orthorhombic zinc orthoborate [No. 58] was studied in r2SCAN+rVV10, where its energy of formation equals -2.08 eV per atom.